Calculated properties

β-MoGe2 [I4/mmm, tetragonal], Mn-for-Ge substitution (MnGe), doped with 10% manganese | PBEsol+DMFT | largest local d moment surviving at long times in the paramagnet: 3.415 μ_B | largest instantaneous d-shell moment m_inst: 3.611 μ_B
CaNi4O8 [R-3m, rhombohedral], N-for-O substitution (NO) (site 1 of 2), 1 of 16 replaced | PBEsol+DMFT | largest local d moment surviving at long times in the paramagnet: 1.762 μ_B | largest instantaneous d-shell moment m_inst: 1.833 μ_B
HfNb3C4 [Cmmm, orthorhombic], Sc-for-Nb substitution (ScNb) (site 1 of 2), 1 of 12 replaced | PBEsol+DMFT | largest local d moment surviving at long times in the paramagnet: 0.086 μ_B | largest instantaneous d-shell moment m_inst: 1.649 μ_B
Sr2TiTaO6 [Fm-3m, cubic], Rb-for-Sr substitution (RbSr), 1 of 8 replaced | PBEsol+DMFT | largest local d moment surviving at long times in the paramagnet: 0.258 μ_B | largest instantaneous d-shell moment m_inst: 1.273 μ_B
MoSi2-type Ti2Pd, La-for-Ti substitution (LaTi), 1 of 18 replaced | PBEsol+DMFT | largest local d moment surviving at long times in the paramagnet: 0.148 μ_B | largest instantaneous d-shell moment m_inst: 1.676 μ_B
Cs3MnO3 [P1, triclinic], Rb-for-Cs substitution (RbCs) (5-fold site), 1 of 12 replaced | PBEsol+DMFT | largest local d moment surviving at long times in the paramagnet: 3.844 μ_B | largest instantaneous d-shell moment m_inst: 3.939 μ_B
cubic Laves phase NbCo2, Mg-for-Nb substitution (MgNb), 1 of 8 replaced | PBEsol+DMFT | largest local d moment surviving at long times in the paramagnet: 0.351 μ_B | largest instantaneous d-shell moment m_inst: 1.769 μ_B
Fe2CoGa [P4/mmm, tetragonal] | PBEsol+DMFT | largest local d moment surviving at long times in the paramagnet: 1.834 μ_B | largest instantaneous d-shell moment m_inst: 2.337 μ_B
CrCo5As [P4/mmm, tetragonal], neutral Cr-on-As antisite (CrAs), 28 atoms/cell | PBEsol+DMFT | largest local d moment surviving at long times in the paramagnet: 0.406 μ_B | largest instantaneous d-shell moment m_inst: 2.053 μ_B
NbCrTe5 [P21/m], (100) surface, 8.8 Å film | PBEsol+DMFT | largest local d moment surviving at long times in the paramagnet: 2.477 μ_B | largest instantaneous d-shell moment m_inst: 2.951 μ_B
FeIr2 [P21/m, monoclinic], neutral Ir vacancy (VIr) (next to 6 Fe and 6 Ir), 24 atoms/cell | PBEsol+DMFT | largest local d moment surviving at long times in the paramagnet: 1.617 μ_B | largest instantaneous d-shell moment m_inst: 2.325 μ_B
ordered Hf0.8Ti0.2Zn (101) [P4/mmm, tetragonal], 9.5 Å slab | PBEsol+DMFT | largest local d moment surviving at long times in the paramagnet: 0.689 μ_B | largest instantaneous d-shell moment m_inst: 1.843 μ_B | quasiparticle mass renormalisation: 1.139